Computed values

Q: What does r²SCAN+rVV10 with HSE06 band edges give for the AgI(110) [F-43m]/Mg2NF(101) [I41/amd] heterointerface, lattice match 2?
A: The valence offset (film less substrate) is -0.645 eV and the conduction offset (film less substrate) is -2.04 eV.

Task: estimate the r²SCAN+rVV10 with HSE06 band edges result for a V3Sn(100) [Pm-3n] contact on CdS(11-20) [P63mc] (remark: this method failed a lab check: a barrier's change between two metals on one substrate).
Answer: electron barrier 0.224 eV and hole barrier 1.97 eV